DFT results

compound & case & theory & d(B–Cl) for the bond formed by the reaction [angstrom] & MBO(B–Cl) for the bond formed during the reaction \\
\hline
entrance-channel complex of the gas-phase TaHCl$_{4}$ + BH$_{3}$ → TaH$_{2}$Cl$_{3}$ + BH$_{2}$Cl exchange reaction & singlet & ωB97X-D3(BJ) & 3.29 & 0.00 \\